Boltzmann equation in PET-OMat, on a structure that the potential relaxed and DFT didn't gives MgNiO₂ (Fd3̄m) (temperature: 300) an orientationally averaged κph at T = 300 K from the BTE with MLIP force constants of 18.66 W/(m K), a κL along the highest-κL direction (BTE, MLIP, 300 K) of 18.66 W/(m K), a lattice thermal conductivity along the least conductive direction at 300 K (BTE, machine-learned potential) of 18.66 W/(m K), a highest-to-lowest directional ratio of lattice thermal conductivity κl at 300 K obtained by solving the BTE with a machine learning potential (MLP) of 1.00, a directionally averaged lattice thermal conductivity κL of the isotopically pure crystal at 300 K from the phonon BTE with an ML potential of 19.20 W/(m K) and a phonon ⟨Γ/ω⟩ at 300 K (MLIP, BTE) of 1.32 %. Boltzmann equation in PET-MAD, on a structure that the potential relaxed and DFT didn't gives AlTi2AsO8 (Immm) (temperature: 300) an orientationally averaged κph at T = 300 K from the BTE with MLIP force constants of 14.49 W/(m K), a κL along the highest-κL direction (BTE, MLIP, 300 K) of 17.63 W/(m K), a lattice thermal conductivity along the least conductive direction at 300 K (BTE, machine-learned potential) of 12.82 W/(m K), a highest-to-lowest directional ratio of lattice thermal conductivity κl at 300 K obtained by solving the BTE with a machine learning potential (MLP) of 1.38, a directionally averaged lattice thermal conductivity κL of the isotopically pure crystal at 300 K from the phonon BTE with an ML potential of 14.54 W/(m K) and a phonon ⟨Γ/ω⟩ at 300 K (MLIP, BTE) of 2.27 %. Boltzmann equation in PET-MAD, on a structure that the potential relaxed and DFT didn't predicts that TaSbO₅ (C2) (temperature: 300) has an orientationally averaged κph at T = 300 K from the BTE with MLIP force constants of 11.89 W/(m K), a κL along the highest-κL direction (BTE, MLIP, 300 K) of 15.43 W/(m K), a lattice thermal conductivity along the least conductive direction at 300 K (BTE, machine-learned potential) of 8.11 W/(m K), a highest-to-lowest directional ratio of lattice thermal conductivity κl at 300 K obtained by solving the BTE with a machine learning potential (MLP) of 1.90, a directionally averaged lattice thermal conductivity κL of the isotopically pure crystal at 300 K from the phonon BTE with an ML potential of 11.91 W/(m K) and a phonon ⟨Γ/ω⟩ at 300 K (MLIP, BTE) of 1.10 %. Boltzmann equation in PET-MAD, on a structure that the potential relaxed and DFT didn't predicts that Cs₃AuAl₄O₈ (P1̄) (temperature: 300) has an orientationally averaged κph at T = 300 K from the BTE with MLIP force constants of 1.13 W/(m K), a κL along the highest-κL direction (BTE, MLIP, 300 K) of 1.66 W/(m K), a lattice thermal conductivity along the least conductive direction at 300 K (BTE, machine-learned potential) of 0.35 W/(m K), a highest-to-lowest directional ratio of lattice thermal conductivity κl at 300 K obtained by solving the BTE with a machine learning potential (MLP) of 4.69, a directionally averaged lattice thermal conductivity κL of the isotopically pure crystal at 300 K from the phonon BTE with an ML potential of 1.13 W/(m K) and a phonon ⟨Γ/ω⟩ at 300 K (MLIP, BTE) of 2.81 %. Boltzmann equation in PET-MAD, on a structure that the potential relaxed and DFT didn't predicts that BiAlTeO6 (P312) (temperature: 300) has an orientationally averaged κph at T = 300 K from the BTE with MLIP force constants of 6.52 W/(m K), a κL along the highest-κL direction (BTE, MLIP, 300 K) of 7.31 W/(m K), a lattice thermal conductivity along the least conductive direction at 300 K (BTE, machine-learned potential) of 4.96 W/(m K), a highest-to-lowest directional ratio of lattice thermal conductivity κl at 300 K obtained by solving the BTE with a machine learning potential (MLP) of 1.47, a directionally averaged lattice thermal conductivity κL of the isotopically pure crystal at 300 K from the phonon BTE with an ML potential of 6.56 W/(m K) and a phonon ⟨Γ/ω⟩ at 300 K (MLIP, BTE) of 1.19 %. Boltzmann equation in PET-MAD, on a structure that the potential relaxed and DFT didn't gives La₃YW₄B₁₆ (Pm) (temperature: 300) an orientationally averaged κph at T = 300 K from the BTE with MLIP force constants of 30.46 W/(m K), a κL along the highest-κL direction (BTE, MLIP, 300 K) of 36.56 W/(m K), a lattice thermal conductivity along the least conductive direction at 300 K (BTE, machine-learned potential) of 25.14 W/(m K), a highest-to-lowest directional ratio of lattice thermal conductivity κl at 300 K obtained by solving the BTE with a machine learning potential (MLP) of 1.45, a directionally averaged lattice thermal conductivity κL of the isotopically pure crystal at 300 K from the phonon BTE with an ML potential of 31.34 W/(m K) and a phonon ⟨Γ/ω⟩ at 300 K (MLIP, BTE) of 0.47 %. Boltzmann equation in PET-MAD, on a structure that the potential relaxed and DFT didn't gives TlTaWSe₄ (Pbcm) (temperature: 300) an orientationally averaged κph at T = 300 K from the BTE with MLIP force constants of 3.54 W/(m K), a κL along the highest-κL direction (BTE, MLIP, 300 K) of 5.63 W/(m K), a lattice thermal conductivity along the least conductive direction at 300 K (BTE, machine-learned potential) of 0.47 W/(m K), a highest-to-lowest directional ratio of lattice thermal conductivity κl at 300 K obtained by solving the BTE with a machine learning potential (MLP) of 11.98, a directionally averaged lattice thermal conductivity κL of the isotopically pure crystal at 300 K from the phonon BTE with an ML potential of 3.70 W/(m K) and a phonon ⟨Γ/ω⟩ at 300 K (MLIP, BTE) of 1.09 %. Boltzmann equation in PET-MAD, on a structure that the potential relaxed and DFT didn't gives Cs2Rb3SiBiAs2 (P21/m) (temperature: 300) an orientationally averaged κph at T = 300 K from the BTE with MLIP force constants of 0.39 W/(m K), a κL along the highest-κL direction (BTE, MLIP, 300 K) of 0.47 W/(m K), a lattice thermal conductivity along the least conductive direction at 300 K (BTE, machine-learned potential) of 0.32 W/(m K), a highest-to-lowest directional ratio of lattice thermal conductivity κl at 300 K obtained by solving the BTE with a machine learning potential (MLP) of 1.49, a directionally averaged lattice thermal conductivity κL of the isotopically pure crystal at 300 K from the phonon BTE with an ML potential of 0.39 W/(m K) and a phonon ⟨Γ/ω⟩ at 300 K (MLIP, BTE) of 3.90 %. Boltzmann equation in PET-OMat, on a structure that the potential relaxed and DFT didn't predicts that dysprosium oxysulfide (P3̄m1) (temperature: 300) has an orientationally averaged κph at T = 300 K from the BTE with MLIP force constants of 13.17 W/(m K), a κL along the highest-κL direction (BTE, MLIP, 300 K) of 14.90 W/(m K), a lattice thermal conductivity along the least conductive direction at 300 K (BTE, machine-learned potential) of 9.70 W/(m K), a highest-to-lowest directional ratio of lattice thermal conductivity κl at 300 K obtained by solving the BTE with a machine learning potential (MLP) of 1.54, a directionally averaged lattice thermal conductivity κL of the isotopically pure crystal at 300 K from the phonon BTE with an ML potential of 13.28 W/(m K) and a phonon ⟨Γ/ω⟩ at 300 K (MLIP, BTE) of 1.30 %. Boltzmann equation in PET-MAD, on a structure that the potential relaxed and DFT didn't predicts that magnesium telluride (P6₃/mmc) (temperature: 300) has an orientationally averaged κph at T = 300 K from the BTE with MLIP force constants of 3.47 W/(m K), a κL along the highest-κL direction (BTE, MLIP, 300 K) of 4.24 W/(m K), a lattice thermal conductivity along the least conductive direction at 300 K (BTE, machine-learned potential) of 3.09 W/(m K), a highest-to-lowest directional ratio of lattice thermal conductivity κl at 300 K obtained by solving the BTE with a machine learning potential (MLP) of 1.38, a directionally averaged lattice thermal conductivity κL of the isotopically pure crystal at 300 K from the phonon BTE with an ML potential of 3.53 W/(m K) and a phonon ⟨Γ/ω⟩ at 300 K (MLIP, BTE) of 4.05 %. Boltzmann equation in PET-OMAD, on a structure that the potential relaxed and DFT didn't gives ScSbTe3 (R3m) (temperature: 300) an orientationally averaged κph at T = 300 K from the BTE with MLIP force constants of 2.33 W/(m K), a κL along the highest-κL direction (BTE, MLIP, 300 K) of 2.91 W/(m K), a lattice thermal conductivity along the least conductive direction at 300 K (BTE, machine-learned potential) of 1.16 W/(m K), a highest-to-lowest directional ratio of lattice thermal conductivity κl at 300 K obtained by solving the BTE with a machine learning potential (MLP) of 2.50, a directionally averaged lattice thermal conductivity κL of the isotopically pure crystal at 300 K from the phonon BTE with an ML potential of 2.36 W/(m K) and a phonon ⟨Γ/ω⟩ at 300 K (MLIP, BTE) of 1.77 %. Boltzmann equation in PET-MAD, on a structure that the potential relaxed and DFT didn't predicts that Lu₂AlSbSiB₂O₁₂ (R3) (temperature: 300) has an orientationally averaged κph at T = 300 K from the BTE with MLIP force constants of 7.37 W/(m K), a κL along the highest-κL direction (BTE, MLIP, 300 K) of 7.78 W/(m K), a lattice thermal conductivity along the least conductive direction at 300 K (BTE, machine-learned potential) of 6.55 W/(m K), a highest-to-lowest directional ratio of lattice thermal conductivity κl at 300 K obtained by solving the BTE with a machine learning potential (MLP) of 1.19, a directionally averaged lattice thermal conductivity κL of the isotopically pure crystal at 300 K from the phonon BTE with an ML potential of 7.40 W/(m K) and a phonon ⟨Γ/ω⟩ at 300 K (MLIP, BTE) of 1.11 %. Boltzmann equation in PET-MAD, on a structure that the potential relaxed and DFT didn't gives HfNF (F4̄3m) (temperature: 300, grain: 20) an orientationally averaged κph at T = 300 K from the BTE with MLIP force constants of 7.65 W/(m K), a κL along the highest-κL direction (BTE, MLIP, 300 K) of 7.65 W/(m K), a lattice thermal conductivity along the least conductive direction at 300 K (BTE, machine-learned potential) of 7.65 W/(m K), a highest-to-lowest directional ratio of lattice thermal conductivity κl at 300 K obtained by solving the BTE with a machine learning potential (MLP) of 1.00, a directionally averaged lattice thermal conductivity κL of the isotopically pure crystal at 300 K from the phonon BTE with an ML potential of 7.66 W/(m K) and a phonon ⟨Γ/ω⟩ at 300 K (MLIP, BTE) of 5.40 %. Boltzmann equation in PET-MAD, on a structure that the potential relaxed and DFT didn't predicts that BaZnI₄ (P2₁/c) (temperature: 300) has an orientationally averaged κph at T = 300 K from the BTE with MLIP force constants of 0.22 W/(m K), a κL along the highest-κL direction (BTE, MLIP, 300 K) of 0.28 W/(m K), a lattice thermal conductivity along the least conductive direction at 300 K (BTE, machine-learned potential) of 0.17 W/(m K), a highest-to-lowest directional ratio of lattice thermal conductivity κl at 300 K obtained by solving the BTE with a machine learning potential (MLP) of 1.62, a directionally averaged lattice thermal conductivity κL of the isotopically pure crystal at 300 K from the phonon BTE with an ML potential of 0.23 W/(m K) and a phonon ⟨Γ/ω⟩ at 300 K (MLIP, BTE) of 7.71 %. Boltzmann equation in PET-MAD, on a structure that the potential relaxed and DFT didn't gives Zn₃BeS₄ (P4̄m2) (temperature: 300) an orientationally averaged κph at T = 300 K from the BTE with MLIP force constants of 18.37 W/(m K), a directionally averaged lattice thermal conductivity κL of the isotopically pure crystal at 300 K from the phonon BTE with an ML potential of 20.00 W/(m K), a phonon ⟨Γ/ω⟩ at 300 K (MLIP, BTE) of 1.14 %, a coherence fraction κC/κL at 300 K (MLIP, BTE) of 1.22 %, a Γ_4ph/Γ_total of heat-carrying modes (300 K, BTE, ML potential) of 14.4 % and a phonon mean-free-path at a normalised accumulated thermal conductivity of 0.5 at 300 K (Peierls–Boltzmann equation, ML interatomic potential) of 179.4 nm. Boltzmann equation in PET-MAD, on a structure that the potential relaxed and DFT didn't gives NbV3P4O20 (I4) (temperature: 300) an orientationally averaged κph at T = 300 K from the BTE with MLIP force constants of 6.84 W/(m K), a κL along the highest-κL direction (BTE, MLIP, 300 K) of 8.86 W/(m K), a lattice thermal conductivity along the least conductive direction at 300 K (BTE, machine-learned potential) of 2.80 W/(m K), a highest-to-lowest directional ratio of lattice thermal conductivity κl at 300 K obtained by solving the BTE with a machine learning potential (MLP) of 3.17, a directionally averaged lattice thermal conductivity κL of the isotopically pure crystal at 300 K from the phonon BTE with an ML potential of 6.84 W/(m K) and a phonon ⟨Γ/ω⟩ at 300 K (MLIP, BTE) of 1.36 %. Boltzmann equation in PET-MAD, on a structure that the potential relaxed and DFT didn't gives KSr10GeSb9 (Iba2) (temperature: 300) an orientationally averaged κph at T = 300 K from the BTE with MLIP force constants of 0.41 W/(m K), a κL along the highest-κL direction (BTE, MLIP, 300 K) of 0.42 W/(m K), a lattice thermal conductivity along the least conductive direction at 300 K (BTE, machine-learned potential) of 0.40 W/(m K), a highest-to-lowest directional ratio of lattice thermal conductivity κl at 300 K obtained by solving the BTE with a machine learning potential (MLP) of 1.04, a directionally averaged lattice thermal conductivity κL of the isotopically pure crystal at 300 K from the phonon BTE with an ML potential of 0.41 W/(m K) and a phonon ⟨Γ/ω⟩ at 300 K (MLIP, BTE) of 3.56 %. Boltzmann equation in PET-MAD, on a structure that the potential relaxed and DFT didn't predicts that MgAl₂SiAs₄ (I4̄2m) (temperature: 300) has an orientationally averaged κph at T = 300 K from the BTE with MLIP force constants of 38.10 W/(m K), a κL along the highest-κL direction (BTE, MLIP, 300 K) of 38.40 W/(m K), a lattice thermal conductivity along the least conductive direction at 300 K (BTE, machine-learned potential) of 37.50 W/(m K), a highest-to-lowest directional ratio of lattice thermal conductivity κl at 300 K obtained by solving the BTE with a machine learning potential (MLP) of 1.02, a directionally averaged lattice thermal conductivity κL of the isotopically pure crystal at 300 K from the phonon BTE with an ML potential of 38.39 W/(m K) and a phonon ⟨Γ/ω⟩ at 300 K (MLIP, BTE) of 0.42 %. Boltzmann equation in PET-MAD, on a structure that the potential relaxed and DFT didn't predicts that SrHf3Pt3CuSn3Sb (R3m) (temperature: 300) has an orientationally averaged κph at T = 300 K from the BTE with MLIP force constants of 4.62 W/(m K), a κL along the highest-κL direction (BTE, MLIP, 300 K) of 6.06 W/(m K), a lattice thermal conductivity along the least conductive direction at 300 K (BTE, machine-learned potential) of 1.74 W/(m K), a highest-to-lowest directional ratio of lattice thermal conductivity κl at 300 K obtained by solving the BTE with a machine learning potential (MLP) of 3.47, a directionally averaged lattice thermal conductivity κL of the isotopically pure crystal at 300 K from the phonon BTE with an ML potential of 4.66 W/(m K) and a phonon ⟨Γ/ω⟩ at 300 K (MLIP, BTE) of 0.77 %. Boltzmann equation in PET-MAD, on a structure that the potential relaxed and DFT didn't predicts that Ca₄PbO₅ (P2₁/c) (temperature: 300) has an orientationally averaged κph at T = 300 K from the BTE with MLIP force constants of 2.94 W/(m K), a κL along the highest-κL direction (BTE, MLIP, 300 K) of 3.96 W/(m K), a lattice thermal conductivity along the least conductive direction at 300 K (BTE, machine-learned potential) of 2.29 W/(m K), a highest-to-lowest directional ratio of lattice thermal conductivity κl at 300 K obtained by solving the BTE with a machine learning potential (MLP) of 1.73, a directionally averaged lattice thermal conductivity κL of the isotopically pure crystal at 300 K from the phonon BTE with an ML potential of 2.95 W/(m K) and a phonon ⟨Γ/ω⟩ at 300 K (MLIP, BTE) of 2.95 %. Boltzmann equation in PET-MAD, on a structure that the potential relaxed and DFT didn't gives tin dioxide (C2/m) (temperature: 300) an orientationally averaged κph at T = 300 K from the BTE with MLIP force constants of 25.33 W/(m K), a κL along the highest-κL direction (BTE, MLIP, 300 K) of 42.95 W/(m K), a lattice thermal conductivity along the least conductive direction at 300 K (BTE, machine-learned potential) of 15.20 W/(m K), a highest-to-lowest directional ratio of lattice thermal conductivity κl at 300 K obtained by solving the BTE with a machine learning potential (MLP) of 2.83, a directionally averaged lattice thermal conductivity κL of the isotopically pure crystal at 300 K from the phonon BTE with an ML potential of 26.58 W/(m K) and a phonon ⟨Γ/ω⟩ at 300 K (MLIP, BTE) of 0.73 %. As measured, SnO2 (P42/mnm) has a thermal conductivity of 0.295 W/(cm K), or 29.5 W/(m K) (ceramic, 338.2 K, 98 wt% SnO2, bulk density 6.5 g/cm3). Boltzmann equation in PET-OMat, on a structure that the potential relaxed and DFT didn't gives Lu₂CrSbO₇ (C2/c) (temperature: 300) (remark: without scattering by spins) an orientationally averaged κph at T = 300 K from the BTE with MLIP force constants of 2.41 W/(m K), a κL along the highest-κL direction (BTE, MLIP, 300 K) of 2.64 W/(m K), a lattice thermal conductivity along the least conductive direction at 300 K (BTE, machine-learned potential) of 2.28 W/(m K), a highest-to-lowest directional ratio of lattice thermal conductivity κl at 300 K obtained by solving the BTE with a machine learning potential (MLP) of 1.16, a directionally averaged lattice thermal conductivity κL of the isotopically pure crystal at 300 K from the phonon BTE with an ML potential of 2.41 W/(m K) and an a-axis lattice thermal conductivity at 300 K (BTE, machine-learned potential) of 2.30 W/(m K). Boltzmann equation in PET-MAD, on a structure that the potential relaxed and DFT didn't predicts that Sr₂CaBi₂ (Pnma) (temperature: 300) has an orientationally averaged κph at T = 300 K from the BTE with MLIP force constants of 0.66 W/(m K), a κL along the highest-κL direction (BTE, MLIP, 300 K) of 0.90 W/(m K), a lattice thermal conductivity along the least conductive direction at 300 K (BTE, machine-learned potential) of 0.50 W/(m K), a highest-to-lowest directional ratio of lattice thermal conductivity κl at 300 K obtained by solving the BTE with a machine learning potential (MLP) of 1.78, a directionally averaged lattice thermal conductivity κL of the isotopically pure crystal at 300 K from the phonon BTE with an ML potential of 0.66 W/(m K) and a phonon ⟨Γ/ω⟩ at 300 K (MLIP, BTE) of 3.20 %. Boltzmann equation in PET-MAD, on a structure that the potential relaxed and DFT didn't predicts that Cs2Ga2TaAsO9 (P21/m) (temperature: 300) has an orientationally averaged κph at T = 300 K from the BTE with MLIP force constants of 1.06 W/(m K), a lattice thermal conductivity along the least conductive direction at 300 K (BTE, machine-learned potential) of 0.90 W/(m K) and a highest-to-lowest directional ratio of lattice thermal conductivity κl at 300 K obtained by solving the BTE with a machine learning potential (MLP) of 1.33. Boltzmann equation in PET-MAD, on a structure that the potential relaxed and DFT didn't predicts that ZnGa₂GeN₄ (Pmn2₁) (temperature: 300) has an orientationally averaged κph at T = 300 K from the BTE with MLIP force constants of 95.33 W/(m K), a κL along the highest-κL direction (BTE, MLIP, 300 K) of 97.76 W/(m K), a lattice thermal conductivity along the least conductive direction at 300 K (BTE, machine-learned potential) of 91.47 W/(m K), a highest-to-lowest directional ratio of lattice thermal conductivity κl at 300 K obtained by solving the BTE with a machine learning potential (MLP) of 1.07, a directionally averaged lattice thermal conductivity κL of the isotopically pure crystal at 300 K from the phonon BTE with an ML potential of 104.84 W/(m K) and a phonon ⟨Γ/ω⟩ at 300 K (MLIP, BTE) of 0.45 %. Boltzmann equation in PET-MAD, on a structure that the potential relaxed and DFT didn't gives alumina (R3̄) (temperature: 300) an orientationally averaged κph at T = 300 K from the BTE with MLIP force constants of 12.26 W/(m K), a κL along the highest-κL direction (BTE, MLIP, 300 K) of 12.83 W/(m K), a lattice thermal conductivity along the least conductive direction at 300 K (BTE, machine-learned potential) of 11.10 W/(m K), a highest-to-lowest directional ratio of lattice thermal conductivity κl at 300 K obtained by solving the BTE with a machine learning potential (MLP) of 1.16, a directionally averaged lattice thermal conductivity κL of the isotopically pure crystal at 300 K from the phonon BTE with an ML potential of 12.26 W/(m K) and a phonon ⟨Γ/ω⟩ at 300 K (MLIP, BTE) of 1.75 %. When Al2O3 (phase not stated) is measured, the thermal conductivity is 30 W/(m K) (298 K, bulk). Boltzmann equation in PET-MAD, on a structure that the potential relaxed and DFT didn't gives KGaV2O7 (P21/c) (temperature: 300) an orientationally averaged κph at T = 300 K from the BTE with MLIP force constants of 1.09 W/(m K), a κL along the highest-κL direction (BTE, MLIP, 300 K) of 1.42 W/(m K), a lattice thermal conductivity along the least conductive direction at 300 K (BTE, machine-learned potential) of 0.92 W/(m K), a highest-to-lowest directional ratio of lattice thermal conductivity κl at 300 K obtained by solving the BTE with a machine learning potential (MLP) of 1.55, a directionally averaged lattice thermal conductivity κL of the isotopically pure crystal at 300 K from the phonon BTE with an ML potential of 1.10 W/(m K) and a phonon ⟨Γ/ω⟩ at 300 K (MLIP, BTE) of 6.40 %. Boltzmann equation in PET-MAD, on a structure that the potential relaxed and DFT didn't gives Ag₂PtO₃ (Cm) (temperature: 300) an orientationally averaged κph at T = 300 K from the BTE with MLIP force constants of 2.09 W/(m K), a κL along the highest-κL direction (BTE, MLIP, 300 K) of 2.57 W/(m K), a lattice thermal conductivity along the least conductive direction at 300 K (BTE, machine-learned potential) of 1.72 W/(m K), a highest-to-lowest directional ratio of lattice thermal conductivity κl at 300 K obtained by solving the BTE with a machine learning potential (MLP) of 1.49, a directionally averaged lattice thermal conductivity κL of the isotopically pure crystal at 300 K from the phonon BTE with an ML potential of 2.10 W/(m K) and a phonon ⟨Γ/ω⟩ at 300 K (MLIP, BTE) of 2.68 %. Boltzmann equation in PET-MAD, on a structure that the potential relaxed and DFT didn't gives stannite Cu₂HgSiTe₄ (temperature: 300) an orientationally averaged κph at T = 300 K from the BTE with MLIP force constants of 2.96 W/(m K), a κL along the highest-κL direction (BTE, MLIP, 300 K) of 3.06 W/(m K), a lattice thermal conductivity along the least conductive direction at 300 K (BTE, machine-learned potential) of 2.77 W/(m K), a highest-to-lowest directional ratio of lattice thermal conductivity κl at 300 K obtained by solving the BTE with a machine learning potential (MLP) of 1.11, a directionally averaged lattice thermal conductivity κL of the isotopically pure crystal at 300 K from the phonon BTE with an ML potential of 2.99 W/(m K) and a phonon ⟨Γ/ω⟩ at 300 K (MLIP, BTE) of 1.84 %. Boltzmann equation in PET-OMat, on a structure that the potential relaxed and DFT didn't gives rock-salt nickel oxide (temperature: 300) (remark: without scattering by spins) an orientationally averaged κph at T = 300 K from the BTE with MLIP force constants of 32.55 W/(m K), a κL along the highest-κL direction (BTE, MLIP, 300 K) of 32.55 W/(m K), a lattice thermal conductivity along the least conductive direction at 300 K (BTE, machine-learned potential) of 32.55 W/(m K), a highest-to-lowest directional ratio of lattice thermal conductivity κl at 300 K obtained by solving the BTE with a machine learning potential (MLP) of 1.00, a directionally averaged lattice thermal conductivity κL of the isotopically pure crystal at 300 K from the phonon BTE with an ML potential of 33.32 W/(m K) and an a-axis lattice thermal conductivity at 300 K (BTE, machine-learned potential) of 32.55 W/(m K). As measured, NiO (Fm-3m) has a thermal conductivity of 0.4 W/(cm K) (273 K) and a thermal conductivity of 20 W/(m K) (ceramic, 300 K, 11.5% porosity). Boltzmann equation in PET-MAD, on a structure that the potential relaxed and DFT didn't gives CuAuWTe₄ (P4̄2c) (temperature: 300) an orientationally averaged κph at T = 300 K from the BTE with MLIP force constants of 1.28 W/(m K), a κL along the highest-κL direction (BTE, MLIP, 300 K) of 1.73 W/(m K), a lattice thermal conductivity along the least conductive direction at 300 K (BTE, machine-learned potential) of 1.06 W/(m K), a highest-to-lowest directional ratio of lattice thermal conductivity κl at 300 K obtained by solving the BTE with a machine learning potential (MLP) of 1.64, a directionally averaged lattice thermal conductivity κL of the isotopically pure crystal at 300 K from the phonon BTE with an ML potential of 1.29 W/(m K) and a phonon ⟨Γ/ω⟩ at 300 K (MLIP, BTE) of 2.73 %. Boltzmann equation in PET-MAD, on a structure that the potential relaxed and DFT didn't gives Ru4Ga4Ge4Si (Cmce) (temperature: 300) an orientationally averaged κph at T = 300 K from the BTE with MLIP force constants of 3.98 W/(m K), a κL along the highest-κL direction (BTE, MLIP, 300 K) of 4.34 W/(m K), a lattice thermal conductivity along the least conductive direction at 300 K (BTE, machine-learned potential) of 3.59 W/(m K), a highest-to-lowest directional ratio of lattice thermal conductivity κl at 300 K obtained by solving the BTE with a machine learning potential (MLP) of 1.21, a directionally averaged lattice thermal conductivity κL of the isotopically pure crystal at 300 K from the phonon BTE with an ML potential of 4.03 W/(m K) and a phonon ⟨Γ/ω⟩ at 300 K (MLIP, BTE) of 1.47 %.